Simulation summary

Within ωB97M-V/SMD//B3LYP-D4 with no outer waters, [Y(C2H7O7P2)(H2O)6]2+ (solvent: water) (square antiprismatic, singlet, ligand bound by 2 phosphoryl O, protonated at alcohol O and phosphoryl O ×3; ligand, in any protonation state: 1-hydroxyethane-1,1-diphosphonate) is found to have an IAO charge on Y of 1.43 e, an intrinsic atomic orbital charge on the 1-hydroxyethane-1,1-diphosphonate ligand of -0.39 e, a mean q_IAO per H₂O ligand of 0.16 e and an IAO charge on the most positive H of 0.452 e.